Computed values

Within rev-vdW-DF2, solid Sc(C12H22NO2)3 (C12H22NO2 has SMILES CCC(C=C([O-])C(C)(C)C)=NCCOC) (molecular crystal, space group P21/c, 4 formula units per primitive cell, hypothetical packing copied from the Er analogue) is found to have a mass per unit volume of 1.179 g/cm3 and a cell edge length parallel to the unique axis of 9.661 angstrom.
H interstitial near the nitrided SiO₂–4H-SiC(112̄0) interface (0.2 Å into the 4H-SiC from interface 1, bonded to 1 N at charge +1, bonded to 1 Si at charge -1) was studied in r2SCAN (remark: one site in one model; the same calculation in HSE06 missed its lab check), where its effective correlation energy U for defect charge q = 0 equals -2.67 eV.
A complex of Be incorporated on the Al sublattice and Si incorporated on the Al sublattice (BeAl–SiAl) in AlN (charge +1, spin 1/2, about Cs symmetry) was studied in DD-PBE0 on HSE06 geometries, where its spin population summed over all Al atoms equals 0.01 electrons, its spin population summed over all Be atoms equals 0.01 electrons, its spin population summed over all N atoms equals 0.98 electrons and its spin population summed over all Si atoms equals 0.00 electrons.
Within r2SCAN, a complex of As at a substitutional site and Sb at a substitutional site (AsSi–SbSi) in Si (net spin 0 μB at charge +2 and 1 μB at charge +1) (remark: the pair isn't bound at some charges; such values missed their lab check) is found to have a PL FWHM (0 K, electron capture, initial charge +2) of 0.05 eV and a spectral width of the emission at T = 0 K (h⁺ capture, initial q = +1) of 0.08 eV.
Within r2SCAN, Fe incorporated on the Sn sublattice (FeSn) in inverse spinel Zn₂SnO₄ [P4₁22] (remark: this charge state isn't settled) is found to have a distance between Fe and its nearest neighbor O in the +1 charge state of 1.83 angstrom, a displacement of Fe from the lattice site in charge state +1 of 0.02 angstrom, a distance between Fe and its nearest neighbor O in the 0 charge state of 1.85 angstrom, a displacement of Fe from the lattice site in charge state 0 of 0.01 angstrom, a distance between Fe and its nearest neighbor O in the -1 charge state of 1.95 angstrom and a displacement of Fe from the lattice site in charge state -1 of 0.07 angstrom.
The reaction Mg(CNCH3)* + CNCH3(g) → Mg(CNCH3)2* at a top Mg atom (originally bonded to 5 Cl) on MgCl₂ (101̄4) surface (1.56 nm² cell) was studied in RPBE//r²SCAN+rVV10 (remark: not checked against measurements; a state may be metastable), where its reaction energy for uptake of the ligand equals 0.17 eV.
Within rev-vdW-DF2, a cluster of 4 Nb atoms on the bare GaN(101̄0) surface (unreacted with the surface) (remark: the same calculation in r2SCAN+rVV10 missed its lab check; the flat form isn't level) is found to have a heaped or upright minus flat-lying energy difference of 1.46 eV.
An O atom (bonded to 3 Ga and 1 Zn; to 3 Ga without the defect; 3.45 Å from the defect) at interstitial H (charge +1; as a hydroxyl; nearest metals Ga at 2.5 Å, Ga at 2.6 Å, Ga at 2.6 Å, Ga at 2.7 Å and Ga at 3.3 Å) in amorphous GaZnO_x (Ga/Zn = 5/1) was studied in r2SCAN (remark: such values missed their lab check; a learned potential made the glass; includes a lasting rearrangement of the glass), where its ¹⁷O NMR quadrupolar coupling parameter C_Q equals 4.08 MHz and its asymmetry parameter η of the electric field gradient tensor equals 0.59.
Within r2SCAN, a Ga atom (bonded to 4 O at 1.83 to 1.87 Å) (the higher in coupling of 2 such) in amorphous In-Ga oxide (In:Ga = 1:2) (defect-free, quenched sample 7) (remark: such values missed their lab check; a learned potential made the glass) is found to have a ⁷¹Ga quadrupolar coupling constant C_Q of 11.8 MHz and an asymmetry parameter η of the electric field gradient tensor of 0.53.
Within rev-vdW-DF2, RhO(CH₂CHCHCH₂)_ads on rhodium (100) is found to have a Bader net charge Q_ads of -0.69 e, a ΔWF on adsorption, 1.16 nm² per adsorbate of -0.64 eV and a highest adsorbate normal-mode frequency (harmonic approximation) of 3017 cm^-1.
Within HSE06 on r²SCAN geometries, an O atom (bonded to 2 In and 2 Zn at 2.02 to 2.36 Å) in amorphous InZnO_x (In/Zn = 5/1) (defect-free, quenched sample 6) (remark: such values missed their lab check; a learned potential made the glass; the sign means little, as η is near 1) is found to have a ¹⁷O NMR quadrupolar coupling parameter C_Q of -3.38 MHz.
Within RPBE on r²SCAN geometries, an extra Nb atom in amorphous Ta75Si25 (relaxed from the largest voids, mean over sites) (remark: the same calculation in r2SCAN missed its lab check; a learned potential made the glass; some hops end in hardly any well; single hops understate the barrier to diffusion) is found to have a lowest single-hop migration barrier of 1.69 eV and an E_sol at the saddle point of the easiest hop, referenced to bulk Nb of 2.93 eV.
Substitutional Be solute on the B site at a coherent (111) twin boundary in BP [F4̄3m] (a rotation twin, charge -1) was studied in r²SCAN (VASP) (remark: not checked against measurements; uncertain by about 0.005 eV from the potential step across the fault), where its dopant segregation energy at the site closest to the fault plane, taken from the side of the polar fault with the lower dopant energy, negative values meaning segregation is favored equals -0.026 eV and its dopant segregation energy at the most favorable site near the fault, taken from the side of the polar fault with the lower dopant energy, negative values meaning segregation is favored equals -0.050 eV.
F⁻-induced Ta–O bond scission in the Ta₂O₅ model cluster TaO(OH)₂-OTaO(OH)₂ in water (3 further explicit waters, etchant at 1 mol/L, a path on which the metal first binds the new group) was studied in ωB97M-V/C-PCM//B3LYP-D4 (remark: this method missed its lab check; the metal has fewer neighbors than in many solids, so may react far more easily than its film; the metal may hold too few waters; ωB97M-V's barriers on metals are below measured ones; forms with a further bridge, which can be much lower, were left out), where its Gibbs free energy barrier at 25 °C (largest rise from the reactants or any preceding minimum) equals 75.2 kJ/mol and its log10(k_Eyring/s⁻¹) per bond at 25 °C with 1 mol/L etchant equals -0.4.
The etch step Br2(g) → Br (on 1 O) + Br (on 2 Zr), with the surface's O-Zr and Zr-O formed, and O-Zr and Zr-O parted (Br2 breaking its Br-Br bond) on bare monoclinic ZrO2(001) (1.07 nm² cell) was studied in rev-vdW-DF2//r²SCAN+rVV10 (remark: not checked against measurements; a higher saddle may lie on the way; the saddle covers only a later part of the step; the saddle may be that of another motion; the surface is metastable, as it has a lower form), where its ΔE‡ relative to the initial state equals 0.50 eV and its relative energy of the transition state, with the separated reactants as zero equals -1.03 eV.
Within PBEsol, the band of the C-C stretch of CH bonded to two C (mixed with the bend of CH bonded to two C; the 3rd highest in wavenumber of 4 such; one mode per cell) at the reacting site after the step O-H* + SiPh(OMe)3 → O-SiPh(OMe)2* + MeOH on (101)-oriented alpha-cristobalite SiO₂ with 4.9 Q3 Si-OH surface sites per nm² (1.6 nm² cell) (remark: another conformer than in r2SCAN+rVV10; the product may have lower forms) is found to have an average bond length for the stretching mode of 1.403 angstrom.